Calculations on a surface Zn atom (bonded to 4 O; 1.3 Å below the adsorbate-free surface's top heavy atom; one of 4 alike) beside reacted GaEt3 (split into C4H10Ga (on O) and C2H5 (on Zn)) on hydroxylated (0001) slab of wurtzite ZnO (bridging OH: 5.6 nm⁻²) (adsorbate coverage of 0.92 per nm²) with r²SCAN+rVV10 (remark: the slab has an unscreened polarization field; other products may be lower) yield a shortest Zn–O bond of 1.96 Å and a max. Zn-O bond distance of 2.05 Å.